Calculated properties

Q: What does DD-PBE0 give for a substitutional chlorine impurity (Cl_O) in low-density (4.75 g cm⁻³) amorphous InGaZnO4 (O site, original bond lengths 1.80 Å (Ga), 1.91 Å (Zn), 2.10 Å (Zn)) (remark: a learned potential made the glass; not checked against measurements; one site in one model)?
A: The transition level below conduction band (+1/-1) is 0.20 eV.